Simulation summary

Within rev-vdW-DF2, MoCp2 adsorbed on Si-terminated Mo5Si3(110) is found to have a d$_{min}$(Mo–Si), adsorbate Mo to surface Si of 2.49 Å, a d$_{min}$(Mo_ads-Mo_surf) of 3.31 Å, a d$_{min}$(C–Mo), adsorbate C to surface Mo of 2.22 Å, a d$_{min}$(H–Mo), adsorbate H to surface Mo of 1.93 Å, a longest molybdenum-carbon bond length in the adsorbate of 2.46 Å and a max. C-C bond length (adsorbate) of 1.50 Å.